Ga5 In1 P6 in Pmm2, no. 25; PET-OMat-S (machine-learned potential); Debye temperature from elastic constants: 386.9 K
beta-brass (CuZn) in Pm-3m; DFT-PBEsol (remark: without LO-TO splitting); highest phonon wavenumber at q = 0 (without LO–TO splitting): 211 1/cm
Ba2 Ge1 Mg2 Si1 in Pmc21, no. 26; PBEsol+D3(BJ) (remark: doubtful: it includes the strain energy of another functional's geometry); E_f: -0.6 eV per atom
As1 Nb1 Pb1 in P4/nmm, no. 129; DFT-PBEsol (remark: without LO-TO splitting); highest phonon wavenumber at q = 0 (without LO–TO splitting): 247 1/cm